DFT results

Calculations on t-zirconium dioxide with r²SCAN yield an electronic contribution to the dielectric constant of 5.07, a lowest optical phonon frequency at Γ of 102 cm^-1 and a maximum zone-center phonon frequency with LO-TO splitting of 745 cm^-1. As measured, it has an electronic permittivity of 4.9 (tetragonal, average over directions). Calculations on K$_{4}$S$_{2}$Se (space group R$\bar{3}$m) with r²SCAN yield an electronic contribution to the dielectric constant of 3.65. Calculations on Au$_{3}$Cs$_{3}$Sb$_{2}$ (space group R$\bar{3}$m) with r²SCAN yield an electronic contribution to the dielectric constant of 6.97, a lowest optical phonon frequency at Γ of 22 cm^-1 and a maximum zone-center phonon frequency with LO-TO splitting of 186 cm^-1. Calculations on gallium tribromide (GaBr$_{3}$) (space group I222) with r²SCAN yield an electronic contribution to the dielectric constant of 3.25.